DFT results

At the PBEsol's bands and phonons, by Fröhlich's formula level, YScRh2Te2 (space group I-42d) shows a dimensionless Fröhlich electron–phonon coupling for the carrier type with the stronger coupling of 0.20.